amorphous Ga-Zn-O with Ga:Zn = 2:1, Ga atom (bonded to 4 O at 1.80 to 1.88 Å), non-defective cell, melt-quench realization 3
functional: r²SCAN with semicore states
remark: such values missed their lab check; a learned potential made the glass
⁷¹Ga C_Q: -19.3 MHz

GaAs (F-43m) with 6.25% of the As atoms replaced by P (1.4×10²¹ cm⁻³), neutral dopants in a periodic supercell, undoped r2SCAN lattice parameters, without SOC
functional: TASK on r²SCAN geometries
remark: not checked against measurements
shift of the valence band maximum on doping, referenced to the host atomic cores: -0.017 eV
unfolded weight at the valence band edge Ev: 99 %
projection of the VBM state onto P: 3.9 %
doping-induced conduction band edge shift (aligned at the host cores): 0.019 eV
conduction-band-edge spectral weight after doping: 100 %
atom-projected weight of P at the conduction band edge EC: 3.2 %

corundum (alumina), C(O)–Cl(O) pair, charge 0, spin 1/2, about C1 symmetry, nucleus: Al with 5 O at 1.78 to 2.03 Å and 1 Cl at 2.28 Å, 4.86 Å from the atom with the most spin
functional: PBEsol on HSE06 geometries
remark: the isotropic part lacks core polarization
²⁷Al Fermi contact coupling A_iso: 26.3 MHz
²⁷Al dipolar hyperfine coupling b (A∥ = a_iso + 2b): 2.37 MHz

monoclinic HfO2 [P21/c], N on O's site next to Sn on Hf's site, charge 0, spin 1/2, on the O site with 3 Hf at a mean 2.08 Å, about C1 symmetry, nucleus: N with 1 Sn at 2.06 Å and 2 Hf at 2.16 to 2.19 Å, part of the defect and with the most spin
functional: r²SCAN on HSE06 geometries
remark: this charge is never the stable one
¹⁴N quadrupole coupling constant e²qQ/h: 5.56 MHz
∫(ρ↑ − ρ↓) dV over the atom's Voronoi cell: 0.869 electrons

clean (-111) face of ZrO2 in the monoclinic phase, C atom (bonded to O and Co) of intact adsorbed CoCp(CO)2, coverage 0.75 × 10¹⁴ cm⁻²
functional: HSE06 ΔSCF on r²SCAN+rVV10 geometries
remark: its lab check passed, but had no case like this; less sure, as electrons probably drifted into a level that the hole pulls down
C 1s BE (vs. E_vac of the adsorbate-free surface, one-point calibration to experiment): 291.76 eV

amorphous In-Ga oxide (In:Ga = 1:5), O atom (bonded to 3 Ga; 3.44 Å from the defect) at an O vacancy holding one H (charge -1; as H on metal; the missing O was bonded to 1 In and 2 Ga; nearest metals Ga at 1.6 Å, Ga at 2.0 Å, In at 2.2 Å, Ga at 3.3 Å and Ga at 3.3 Å)
functional: HSE06 on r²SCAN geometries
remark: such values missed their lab check; a learned potential made the glass; metals trap two of the electrons, and in HSE06 such forms are almost never as stable as charge +1
oxygen-17 quadrupolar coupling C_Q: 6.31 MHz

AFE Pbca ZrO2 containing substitutional C (3.12% of anion sites) and compensating O vacancies (3.12% of O sites), variable-cell relaxation to zero stress, Zr32C2O60 supercell
functional: r²SCAN+rVV10
remark: not checked against measurements
energy above the polar orthorhombic phase (Pca2_1): -5.9 meV per formula unit

amorphous Ga-Zn-O with Ga:Zn = 1:5, O atom (bonded to 1 Ga and 3 Zn at 1.89 to 2.11 Å), non-defective cell, melt-quench realization 3
functional: LAK on r²SCAN geometries
remark: such values missed their lab check; a learned potential made the glass
oxygen-17 quadrupolar coupling C_Q: -2.56 MHz

Ru(dmpd)2 adsorbed on Ru(0001) precovered with 3.8 NH per nm², 1.59 nm² cell, dmpd: 2,4-dimethylpentadienyl
functional: rev-vdW-DF2
net Bader charge of the adsorbate: -0.25 e

O interstitial defect in the vicinity of the monoclinic HfO2(001)/a-SiO2 interface, 5.2 Å inward from interface 2 in amorphous SiO2, bonded to 1 O + 2 Si at q = +1 and to 2 Si at q = -2
functional: HISS
remark: one site in one model; a metastable level in HSE06; the defect moves or rebonds away from this site; not converged with the cell's size; the same calculation in HSE06 missed its lab check
ε(-1/-2) − E_VBM (monoclinic HfO2): 2.51 eV

amorphous In-Zn-O with In:Zn = 1:2, Zn atom (bonded to 4 O at 1.88 to 2.11 Å), non-defective cell, melt-quench realization 3
functional: LAK on r²SCAN geometries
remark: such values missed their lab check; a learned potential made the glass
C_Q (e²qQ/h) of ⁶⁷Zn: -26.6 MHz

wurtzite GaN [P63mc], Ge on Ga's site next to Mn on Ga's site, charge +1, spin 2, about C1 symmetry, nucleus: Mn with 4 N at 1.92 to 2.08 Å, part of the defect and with the most spin
functional: DD-PBE0 on HSE06 geometries
remark: not checked against measurements
e²Qq/h (⁵⁵Mn): 91.5 MHz

one excess Rh atom in hydrogenated a-SiCN at 21 at.% H, q = -1 e, Fermi level in mid-gap, arithmetic mean over the global-minimum sites of the cells
functional: PBEsol on r²SCAN geometries
remark: not checked against measurements; the glass is a bond-switching model; the guest binds to a flaw of the glass in some cells
solution energy relative to bulk Rh: -0.60 eV
solution energy with a gas-phase Rh atom as reference: -7.28 eV

adsorbate-free 4H-SiC(11-20) surface, C atom (in C4H12NSi; bonded to 3 H and N; one of 2 alike) of reacted SiMe3(NMe2) (split into C4H12NSi (on C and Si) and CH3 (on Si)), coverage 0.93 × 10¹⁴ cm⁻²
functional: r²SCAN on r²SCAN+rVV10 geometries
remark: other products may be lower
ground-state QTAIM charge of C: 0.19 e
QTAIM charge of C in the presence of the core hole, including the hole's charge: -0.82 e
core-hole-induced increase in the adsorbate's Bader electron count (overestimates CT): 0.21
max–min spread in initial-state C 1s chemical shifts among like atoms: 0.12 eV

ZrO2/SiO2/(001) Si heterostructure, added O atom (bonded to 3 Zr at 2.03 to 2.30 Å; 3.2 Å into the amorphous ZrO2 from the SiO2/ZrO2 interface nearest the channel's lower face) at interstitial O (charge -2; 3.2 Å into the amorphous ZrO2 from the SiO2/ZrO2 interface nearest the channel's lower face) in a stack
functional: HSE06 ΔSCF
remark: atoms' shifts narrowly missed their lab check; one small model of the interface; includes a wider rearrangement of the stack; includes this model's interface dipole
ΔBE of O 1s (reference: mean line inside the a-SiO2 on top of the channel, defect absent): -1.99 eV

amorphous InGaZnO_x (In/Ga/Zn molar ratio 3/1/1), O atom (bonded to 2 In and 2 Zn; to 2 In, 1 Ga and 2 Zn without the defect; 2.66 Å from the defect) at an O vacancy (charge +2; the missing O was bonded to 2 In and 2 Zn; nearest metals Zn at 2.2 Å, In at 2.5 Å, Zn at 2.6 Å, In at 2.7 Å and Zn at 3.6 Å)
functional: HSE06 on r²SCAN geometries
remark: such values missed their lab check; a learned potential made the glass
oxygen-17 quadrupolar coupling C_Q: -1.68 MHz